According to r2SCAN ΔSCF on r2SCAN+rVV10 geometries, a surface Ru atom (bonded to O and 9 Ru, and to C of the adsorbate; 1.1 Å below the adsorbate-free surface's top heavy atom; one of 2 alike) beside intact adsorbed 3-hexyne on Ru(0001)-p(2×2)-O (θ = 1/4, hcp sites) (adsorbed at an areal density of 0.99/nm²) (remark: its lab check passed, but had no case like this) has a Ru 3d5/2 binding energy (referenced to the Fermi level, calibrated to one measured line) of 280.11 eV, a binding energy offset of the ruthenium 3d5/2 photoemission peak from the substrate's own peak of 0.11 eV, a Ru 3d5/2 XPS shift due to initial-state effects, measured from the substrate's own peak of 0.11 eV and a final-state contribution to the Ru 3d5/2 core-level shift relative to the substrate peak of 0.00 eV.

At the PBEsol ΔSCF on r2SCAN+rVV10 geometries level, a surface Ru atom (bonded to 6 Al and 4 Ru, and to F of the adsorbate; level with the adsorbate-free surface's top heavy atom; one of 4 alike) beside reacted NF3 (split into N (on Al and Ru) and 3 × F (on Al and Ru)) on pristine RuAl(110) (adsorbed at an areal density of 1.00/nm²) (remark: its lab check passed, but had no case like this; its calibration, in a metal, may not carry over; other products may be lower) shows a Ru 3d5/2 binding energy (referenced to the Fermi level, calibrated to one measured line) of 278.51 eV.